DFT results

At the DD-PBE0 on HSE06 geometries level, aluminum on a lattice site next to iron in an interstitial position in Si (charge +1, spin 2, about Cs symmetry, nucleus: Si with 3 Si at 2.35 to 2.40 Å, 1 Al at 2.51 Å and 1 Fe at 2.61 Å, 2.61 Å from the atom with the most spin, mean of 2 alike) (remark: the isotropic part lacks core polarization) shows an isotropic ²⁹Si hyperfine coupling a of -8.33 MHz and an axial ²⁹Si hyperfine coupling b (A∥ = a + 2b) of -3.49 MHz. At the PBEsol on HSE06 geometries level, chlorine replacing carbon next to hydrogen in an interstitial position in 4H-SiC (4H polytype, charge -1, spin 1/2, on the hexagonal site of C, about C1 symmetry, nucleus: Si with 4 C at 1.89 to 1.91 Å and 1 Si at 2.64 Å, 2.64 Å from the atom with the most spin) (remark: rough, as it's sensitive to the k-mesh; the isotropic part lacks core polarization) shows an isotropic ²⁹Si hyperfine coupling a of -3.04 MHz and an axial ²⁹Si hyperfine coupling b (A∥ = a + 2b) of -1.68 MHz.